{"compound": "amorphous In-Ga-Zn oxide (In:Ga:Zn = 1:2:1)", "system": "O atom (bonded to 2 In and 2 Zn; 3.04 Å from the defect) at an O vacancy with one H 3.5 Å away (charge -1; as H on metal; the missing O was bonded to 1 In and 2 Ga; the metals nearest to the vacant site are In at 1.5 Å, Ga at 1.7 Å, In at 2.6 Å, Ga at 2.9 Å and Ga at 3.2 Å)", "method": "DFT (r2SCAN)", "remark": "such values missed their lab check; a learned potential made the glass; metals trap two of the electrons, and in HSE06 such forms are almost never as stable as charge +1; the sign means little, as η is near 1", "¹⁷O quadrupole coupling constant (C_Q) [MHz]": 1.74, "asymmetry η_Q of the quadrupole coupling tensor": 0.98}
{"compound": "amorphous In-Ga-Zn oxide (In:Ga:Zn = 4:1:1)", "system": "O atom (bonded to 4 In at 2.11 to 2.31 Å), defect-free, quenched sample 6", "method": "r2SCAN with semicore states", "remark": "such values missed their lab check; a learned potential made the glass", "¹⁷O quadrupole coupling constant (C_Q) [MHz]": 2.21}
{"compound": "amorphous Ga-Zn mixed oxide with a molar Ga-to-Zn ratio of 1:1", "system": "O atom (bonded to 1 Ga and 2 Zn; 2.79 Å from the defect) at an O vacancy (charge 0; the missing O was bonded to 1 Ga and 2 Zn; nearest metals Zn at 1.4 Å, Ga at 1.7 Å, Zn at 1.9 Å, Ga at 3.1 Å and Ga at 3.4 Å)", "method": "HSE06 on r2SCAN geometries", "remark": "such values missed their lab check; a learned potential made the glass", "¹⁷O quadrupole coupling constant (C_Q) [MHz]": 4.34}
{"compound": "amorphous indium gallium zinc oxide with an atomic ratio of In:Ga:Zn = 2:1:2", "system": "O atom (bonded to 4 In at 2.05 to 2.20 Å), defect-free quenched configuration #7", "method": "LAK on r2SCAN geometries", "remark": "such values missed their lab check; a learned potential made the glass", "¹⁷O quadrupole coupling constant (C_Q) [MHz]": -2.15}
{"compound": "amorphous In-Ga-Zn oxide (In:Ga:Zn = 3:2:1)", "system": "O atom (bonded to 2 In and 2 Ga at 1.87 to 2.43 Å), defect-free, quenched sample 3", "method": "LAK on r2SCAN geometries", "remark": "such values missed their lab check; a learned potential made the glass", "¹⁷O quadrupole coupling constant (C_Q) [MHz]": 2.53}
{"compound": "amorphous indium gallium zinc oxide with an atomic ratio of In:Ga:Zn = 1:1:2", "system": "O atom (bonded to 1 Ga and 3 Zn; 2.88 Å from the defect) at an O vacancy with one H 2.2 Å away (charge -1; as H on metal; the missing O was bonded to 2 Ga and 1 Zn; the metals nearest to the vacant site are Ga at 1.6 Å, Zn at 1.7 Å, Ga at 2.7 Å, Zn at 3.1 Å and Zn at 3.2 Å)", "method": "HSE06 on r2SCAN geometries", "remark": "such values missed their lab check; a learned potential made the glass; metals trap two of the electrons, and in HSE06 such forms are almost never as stable as charge +1; includes a lasting rearrangement of the glass", "¹⁷O quadrupole coupling constant (C_Q) [MHz]": -2.93}
{"compound": "amorphous Ga-Zn oxide (Ga:Zn = 5:1)", "system": "O atom (bonded to 3 Ga; 3.68 Å from the defect) at interstitial H (charge -1; as a hydroxyl; nearest metals Ga at 2.3 Å, Ga at 2.4 Å, Ga at 2.6 Å, Ga at 2.7 Å and Zn at 3.1 Å)", "method": "HSE06 on r2SCAN geometries", "remark": "such values missed their lab check; a learned potential made the glass; metals trap two of the electrons", "¹⁷O quadrupole coupling constant (C_Q) [MHz]": 5.86}
{"compound": "amorphous indium gallium zinc oxide with an atomic ratio of In:Ga:Zn = 2:3:1", "system": "O atom (bonded to 1 In and 2 Ga; 3.92 Å from the defect) (the lower in coupling of 2 such) at interstitial H (charge -1; as a hydroxyl; nearest metals Zn at 2.3 Å, Ga at 2.5 Å, In at 2.7 Å, In at 3.0 Å and Ga at 3.1 Å)", "method": "DFT (r2SCAN)", "remark": "such values missed their lab check; a learned potential made the glass; it may ionize in a larger cell; metals trap two of the electrons, and in HSE06 such forms are almost never as stable as charge +1; includes a lasting rearrangement of the glass", "¹⁷O quadrupole coupling constant (C_Q) [MHz]": 4.10, "asymmetry η_Q of the quadrupole coupling tensor": 0.77}
{"compound": "amorphous InGaZnO4 of low density (4.75 g/cm³)", "system": "O atom (bonded to 2 In and 1 Ga; to 3 In and 1 Ga without the defect; 2.39 Å from the defect) at interstitial H (charge -1; as a hydroxyl; nearest metals In at 2.5 Å, Zn at 2.7 Å, Zn at 2.7 Å, In at 3.6 Å and Ga at 3.6 Å)", "method": "DFT (r2SCAN)", "remark": "such values missed their lab check; a learned potential made the glass; metals trap two of the electrons, and in HSE06 such forms are almost never as stable as charge +1; the sign means little, as η is near 1", "¹⁷O quadrupole coupling constant (C_Q) [MHz]": -3.38, "asymmetry η_Q of the quadrupole coupling tensor": 0.90}
{"compound": "amorphous In-Ga mixed oxide with a molar In-to-Ga ratio of 2:1", "system": "O atom (bonded to 2 In and 1 Ga; 3.39 Å from the defect) at interstitial H (charge -1; as a hydroxyl; nearest metals Ga at 2.4 Å, In at 2.6 Å, Ga at 2.8 Å, In at 3.0 Å and In at 3.1 Å)", "method": "LAK on r2SCAN geometries", "remark": "such values missed their lab check; a learned potential made the glass; metals trap two of the electrons, and in HSE06 such forms are almost never as stable as charge +1", "¹⁷O quadrupole coupling constant (C_Q) [MHz]": 5.39}
{"compound": "amorphous In-Zn mixed oxide with a molar In-to-Zn ratio of 1:2", "system": "O atom (bonded to 4 Zn at 1.93 to 1.98 Å), defect-free quenched configuration #3", "method": "r2SCAN with semicore states", "remark": "such values missed their lab check; a learned potential made the glass", "¹⁷O quadrupole coupling constant (C_Q) [MHz]": -2.42}
{"compound": "amorphous Ga-Zn mixed oxide with a molar Ga-to-Zn ratio of 2:1", "system": "O atom (bonded to 2 Ga and 1 Zn; 3.29 Å from the defect) at an O vacancy (charge 0; the missing O was bonded to 2 Ga and 1 Zn; nearest metals Zn at 1.5 Å, Ga at 1.6 Å, Ga at 1.8 Å, Ga at 3.1 Å and Ga at 3.3 Å)", "method": "DFT (r2SCAN)", "remark": "such values missed their lab check; a learned potential made the glass", "¹⁷O quadrupole coupling constant (C_Q) [MHz]": -4.35, "asymmetry η_Q of the quadrupole coupling tensor": 0.73}